Relaxed structures from a DFT study of the step W(CO)6 → W(CO)5* + CO* on bare Mo(110)

They can include metastable forms, forms that only their symmetry keeps from distorting, and reference structures, such as a clean host or a free molecule. Many lattices were held, and may come from another functional. Learned potentials proposed many of the starting structures, and made any amorphous part.

A slab (6 C, 64 Mo, 6 O and 1 W atoms), relaxed in r2SCAN+rVV10 with the first 32 atoms held:
77
Lattice="10.8912 0 0 -3.6304 10.2683 0 0 0 21" pbc="T T F"
Mo 0.908 1.284 4.75
Mo 3.63 1.284 4.75
Mo 6.353 1.284 4.75
Mo 9.076 1.284 4.75
Mo 0 3.851 4.75
Mo 2.723 3.851 4.75
Mo 5.446 3.851 4.75
Mo 8.168 3.851 4.75
Mo -0.908 6.418 4.75
Mo 1.815 6.418 4.75
Mo 4.538 6.418 4.75
Mo 7.261 6.418 4.75
Mo -1.815 8.985 4.75
Mo 0.908 8.985 4.75
Mo 3.63 8.985 4.75
Mo 6.353 8.985 4.75
Mo 0 0 6.973
Mo 2.723 0 6.973
Mo 5.446 0 6.973
Mo 8.168 0 6.973
Mo -0.908 2.567 6.973
Mo 1.815 2.567 6.973
Mo 4.538 2.567 6.973
Mo 7.261 2.567 6.973
Mo -1.815 5.134 6.973
Mo 0.908 5.134 6.973
Mo 3.63 5.134 6.973
Mo 6.353 5.134 6.973
Mo -2.723 7.701 6.973
Mo 0 7.701 6.973
Mo 2.723 7.701 6.973
Mo 5.446 7.701 6.973
Mo 0.899 8.967 9.124
Mo 0.952 1.322 9.163
Mo 3.649 1.315 9.184
Mo 6.382 1.281 9.196
Mo 9.086 1.282 9.226
Mo 5.449 3.834 9.222
Mo 8.175 3.839 9.18
Mo 0.018 3.858 9.249
Mo 2.73 3.874 9.186
Mo -0.939 6.416 9.234
Mo 1.782 6.428 9.231
Mo 4.507 6.396 9.16
Mo 7.223 6.383 9.169
Mo -1.827 8.981 9.216
Mo 3.643 8.977 9.232
Mo 6.339 8.977 9.191
Mo 9.921 2.598 11.328
Mo 6.314 5.14 11.268
Mo 3.578 5.191 11.312
Mo 2.717 7.693 11.309
Mo -0.794 10.267 11.296
Mo 1.852 10.261 11.337
Mo 0.071 0.132 11.354
Mo 7.346 2.536 11.382
Mo 4.498 2.669 11.369
Mo 0.938 5.113 11.384
Mo 9.052 5.161 11.401
Mo 8.007 7.58 11.399
Mo 5.419 7.658 11.377
Mo -0.008 7.796 11.398
Mo 1.867 2.579 11.494
Mo 4.581 10.246 11.477
C 5.93 1.367 12.7
C 6.774 8.88 12.716
C -1.421 7.059 12.907
C 1.617 0.86 13.004
O -0.485 6.09 12.964
O 5.481 8.918 13.104
O 5.96 2.526 13.218
W -2.041 9.05 13.422
O 1.732 2.026 13.523
C -0.316 9.094 14.518
O 0.621 9.102 15.175
C -2.991 9.512 15.156
O 7.349 9.774 16.124

A slab (6 C, 64 Mo, 6 O and 1 W atoms), relaxed in rev-vdW-DF2 with the first 32 atoms held:
77
Lattice="10.8912 0 0 -3.6304 10.2683 0 0 0 21" pbc="T T F"
Mo 0.908 1.284 4.75
Mo 3.63 1.284 4.75
Mo 6.353 1.284 4.75
Mo 9.076 1.284 4.75
Mo 0 3.851 4.75
Mo 2.723 3.851 4.75
Mo 5.446 3.851 4.75
Mo 8.168 3.851 4.75
Mo -0.908 6.418 4.75
Mo 1.815 6.418 4.75
Mo 4.538 6.418 4.75
Mo 7.261 6.418 4.75
Mo -1.815 8.985 4.75
Mo 0.908 8.985 4.75
Mo 3.63 8.985 4.75
Mo 6.353 8.985 4.75
Mo 0 0 6.973
Mo 2.723 0 6.973
Mo 5.446 0 6.973
Mo 8.168 0 6.973
Mo -0.908 2.567 6.973
Mo 1.815 2.567 6.973
Mo 4.538 2.567 6.973
Mo 7.261 2.567 6.973
Mo -1.815 5.134 6.973
Mo 0.908 5.134 6.973
Mo 3.63 5.134 6.973
Mo 6.353 5.134 6.973
Mo -2.723 7.701 6.973
Mo 0 7.701 6.973
Mo 2.723 7.701 6.973
Mo 5.446 7.701 6.973
Mo 0.901 8.968 9.121
Mo 0.955 1.325 9.159
Mo 3.652 1.315 9.18
Mo 6.384 1.279 9.193
Mo 9.088 1.279 9.226
Mo 5.45 3.833 9.216
Mo 8.174 3.838 9.173
Mo 0.016 3.858 9.243
Mo 2.728 3.875 9.184
Mo -0.94 6.416 9.227
Mo 1.78 6.429 9.227
Mo 4.507 6.395 9.156
Mo 7.223 6.384 9.16
Mo -1.829 8.982 9.219
Mo 3.644 8.977 9.23
Mo 6.339 8.978 9.189
Mo 2.848 0 11.288
Mo 9.925 2.598 11.322
Mo 6.312 5.137 11.264
Mo 3.577 5.191 11.31
Mo 2.712 7.693 11.304
Mo 1.859 10.262 11.336
Mo 0.08 0.144 11.358
Mo 7.343 2.536 11.378
Mo 4.495 2.671 11.361
Mo 0.938 5.115 11.382
Mo 9.054 5.162 11.389
Mo 5.416 7.65 11.369
Mo 8.006 7.578 11.389
Mo -0.008 7.794 11.389
Mo 1.858 2.585 11.485
Mo 4.583 10.242 11.474
C 5.924 1.376 12.701
C 6.773 8.878 12.705
C -1.419 7.052 12.904
C 1.609 0.861 12.99
O -0.496 6.064 12.979
O 5.47 8.914 13.095
O 5.96 2.538 13.229
W -2.04 9.045 13.417
O 1.746 2.032 13.518
C -0.305 9.121 14.508
O 0.638 9.155 15.171
C -2.994 9.497 15.158
O 7.339 9.758 16.133

A slab (6 C, 64 Mo, 6 O and 1 W atoms), relaxed in PBEsol with the first 32 atoms held:
77
Lattice="10.8912 0 0 -3.6304 10.2683 0 0 0 21" pbc="T T F"
Mo 0.908 1.284 4.75
Mo 3.63 1.284 4.75
Mo 6.353 1.284 4.75
Mo 9.076 1.284 4.75
Mo 0 3.851 4.75
Mo 2.723 3.851 4.75
Mo 5.446 3.851 4.75
Mo 8.168 3.851 4.75
Mo -0.908 6.418 4.75
Mo 1.815 6.418 4.75
Mo 4.538 6.418 4.75
Mo 7.261 6.418 4.75
Mo -1.815 8.985 4.75
Mo 0.908 8.985 4.75
Mo 3.63 8.985 4.75
Mo 6.353 8.985 4.75
Mo 0 0 6.973
Mo 2.723 0 6.973
Mo 5.446 0 6.973
Mo 8.168 0 6.973
Mo -0.908 2.567 6.973
Mo 1.815 2.567 6.973
Mo 4.538 2.567 6.973
Mo 7.261 2.567 6.973
Mo -1.815 5.134 6.973
Mo 0.908 5.134 6.973
Mo 3.63 5.134 6.973
Mo 6.353 5.134 6.973
Mo -2.723 7.701 6.973
Mo 0 7.701 6.973
Mo 2.723 7.701 6.973
Mo 5.446 7.701 6.973
Mo 0.958 1.326 9.133
Mo 8.175 3.839 9.146
Mo 4.504 6.392 9.131
Mo 7.22 6.38 9.136
Mo 0.899 8.967 9.095
Mo 3.654 1.317 9.155
Mo 6.385 1.281 9.162
Mo 9.089 1.279 9.202
Mo 5.45 3.832 9.191
Mo 0.017 3.859 9.22
Mo 2.73 3.875 9.161
Mo -0.943 6.417 9.201
Mo 1.777 6.43 9.204
Mo -1.83 8.982 9.199
Mo 3.644 8.977 9.204
Mo 6.336 8.974 9.161
Mo 2.861 0.009 11.245
Mo 6.311 5.135 11.21
Mo 2.715 7.69 11.249
Mo 0.089 0.147 11.306
Mo 7.345 2.538 11.322
Mo 9.925 2.601 11.269
Mo 4.508 2.67 11.315
Mo 0.93 5.123 11.325
Mo 3.576 5.186 11.253
Mo 9.058 5.162 11.335
Mo 5.405 7.649 11.318
Mo 7.987 7.568 11.341
Mo -0.015 7.801 11.341
Mo 1.86 10.26 11.279
Mo 1.86 2.574 11.433
Mo 4.587 10.24 11.415
C 5.946 1.381 12.613
C 6.774 8.871 12.628
C -1.429 7.056 12.812
C 1.584 0.862 12.893
O -0.496 6.075 12.89
O 5.471 8.924 13.01
O 5.964 2.552 13.132
W -2.045 9.048 13.333
O 1.706 2.034 13.435
C -0.332 9.104 14.427
O 0.595 9.123 15.112
C -2.946 9.483 15.085
O 7.428 9.727 16.086
